{"formula": "CaZnSn", "sg": "P6_3/mmc, no. 194", "case": "using the BaZnSn cell parameters", "xc": "HSE06", "density of states N(E) averaged over approximately E_F ± 0.2 eV [states/eV per atom]": 0.253}